Simulation summary

Task: estimate the PBEsol (partly with r²SCAN force constants) + T-matrix and Boltzmann transport result for a Zr dopant on a Ga site in monoclinic Ga2O3 (defect of charge +1 on the octahedral gallium site, ignoring scattering by free electrons and holes, mean over crystal directions) (remark: the same calculation in r2SCAN missed its lab check on dopants that give free carriers; the defect's scattering is probably a little low).
Answer: threshold defect concentration (lowering the lattice thermal conductivity at 300 K by 10%) 6.1e+19 cm⁻³

Task: estimate the r²SCAN-D4//PBE0-D3(BJ) result for the gas-phase reaction Si(OMe)3(O2CH) → Si(OMe)3 + O2CH (remark: not checked against measurements).
Answer: bond dissociation enthalpy at 298 K 478.4 kJ/mol